Calculated properties

Within HSE06 with spin-orbit coupling where it matters, at 300 K, Cd4Te2SeS (space group I-4) (carriers: holes) is found to have a valence-band DOS effective mass md* from HSE06 of 0.58 m0.
Within HSE06 with spin-orbit coupling where it matters, at 300 K, orthorhombic ZnGeN2 (space group Pna21) is found to have a valence-band DOS effective mass md* from HSE06 of 1.57 m0.